Computed values

## gaseous Re(NH2)⁻, sextet, anion of: amidorhenium
ωB97X-D3(BJ) results
remark: a structure keeps a stray imaginary mode
harmonic wave number ν̃ of vibration 2 of 6 in order of increasing energy: 487 cm-1
harmonic wave number ν̃ of vibration 3 of 6 in order of increasing energy: 493 cm-1
harmonic wave number ν̃ of vibration 4 of 6 in order of increasing energy: 1529 cm-1
harmonic wave number ν̃ of vibration 5 of 6 in order of increasing energy: 3531 cm-1
harmonic wave number ν̃ of vibration 6 of 6 in order of increasing energy: 3630 cm-1